amorphous AlN, Ta on Al's site, mean over sites, Fermi level at the valence band's top, against bcc Ta and fcc Al; r2SCAN meta-GGA (remark: the same calculation in HSE06 failed its lab check in oxides; a learned potential made the glass); formation energy (charge +2): -0.58 eV; formation energy (charge +1): 0.94 eV; formation energy (charge 0): 2.89 eV; formation energy (charge -1): 5.52 eV
amorphous Si2N2O, In on Si's site, mean over sites, Fermi level at the valence band's top, against tetragonal In and Si; r2SCAN meta-GGA (remark: the same calculation in HSE06 failed its lab check in oxides; a learned potential made the glass); formation energy (charge 0): 5.23 eV; formation energy (charge -1): 5.54 eV; formation energy (charge -2): 9.15 eV
a-Si$_{42.86}$N$_{57.14}$, substitutional Yb on the Si site, Δμ_Yb = 0 (fcc Yb), Δμ_Si = 0 (elemental Si), E$_{F}$ − E$_{VBM}$ = 0, site average; r2SCAN meta-GGA (remark: the same calculation in HSE06 failed its lab check in oxides; a learned potential made the glass); formation energy (charge 0): 1.14 eV; formation energy (charge -1): 1.51 eV; formation energy (charge -2): 4.12 eV
a-Ta$_{28.57}$O$_{71.43}$, substitutional C on the O site, averaged over sites, E$_{F}$ = E$_{VBM}$, chemical potentials from graphite and the O$_{2}$ molecule; r2SCAN meta-GGA (remark: the same calculation in HSE06 failed its lab check; a learned potential made the glass); formation energy (charge +2): 2.35 eV; formation energy (charge +1): 4.92 eV; formation energy (charge 0): 7.48 eV; formation energy (charge -1): 10.29 eV; formation energy (charge -2): 12.63 eV
glassy O0.5714In0.1429Ga0.1429Zn0.1429, Zn self-interstitial, averaged over sites, E_F = E_VBM, μ_Zn from hcp Zn; r2SCAN meta-GGA (remark: the same calculation in HSE06 failed its lab check; a learned potential made the glass); formation energy (charge +2): -3.63 eV
amorphous Al2O3, interstitial Co, mean over sites, Fermi level at the valence band's top, against fcc Co; r2SCAN meta-GGA (remark: the same calculation in HSE06 failed its lab check; a learned potential made the glass); formation energy (charge +3): -1.23 eV; formation energy (charge +2): -1.73 eV; formation energy (charge +1): 0.17 eV; formation energy (charge 0): 3.69 eV
a-Y$_{40}$O$_{60}$, substitutional Nb on the Y site, site-averaged, E$_{F}$ at the VBM, referenced to bcc Nb and hcp Y; r2SCAN meta-GGA (remark: the same calculation in HSE06 failed its lab check; a learned potential made the glass); formation energy (charge +2): -2.40 eV; formation energy (charge +1): 0.57 eV; formation energy (charge 0): 4.12 eV; formation energy (charge -1): 7.79 eV
a-Ga$_{40}$O$_{60}$, F in an interstitial position, average over sites, Fermi level at the valence band maximum, referenced to the F$_{2}$ molecule; HSE06 hybrid DFT (remark: this method failed its lab check; a learned potential made the glass); formation energy (charge 0): -0.57 eV; formation energy (charge -1): 0.46 eV
a-Hf$_{16.67}$Si$_{16.67}$O$_{66.67}$, B in an interstitial position, averaged over sites, E$_{F}$ = E$_{VBM}$, μ_B from α-rhombohedral B; r2SCAN meta-GGA (remark: the same calculation in HSE06 failed its lab check; a learned potential made the glass); formation energy (charge +3): -6.30 eV; formation energy (charge +2): -3.06 eV; formation energy (charge +1): -1.15 eV
a-Si$_{33.33}$O$_{66.67}$, O vacancy, average over sites, Fermi level at the valence band maximum, referenced to the O$_{2}$ molecule; r2SCAN meta-GGA (remark: the same calculation in HSE06 failed its lab check; a learned potential made the glass); formation energy (charge +2): 1.84 eV; formation energy (charge +1): 4.06 eV; formation energy (charge 0): 5.24 eV; formation energy (charge -1): 11.78 eV; formation energy (charge -2): 18.02 eV
amorphous In2O3, C on O's site, mean over sites, Fermi level at the valence band's top, against graphite and O2 molecules; r2SCAN meta-GGA (remark: the same calculation in HSE06 failed its lab check; a learned potential made the glass); formation energy (charge -1): 8.87 eV; formation energy (charge -2): 10.80 eV
a-La$_{40}$O$_{60}$, substitutional Cl on the O site, site mean, ε$_{F}$ = ε$_{VBM}$, chemical potentials taken from the total energies of the Cl$_{2}$ and O$_{2}$ molecules; HSE06 hybrid DFT (remark: this method failed its lab check; a learned potential made the glass); formation energy (charge +1): -1.52 eV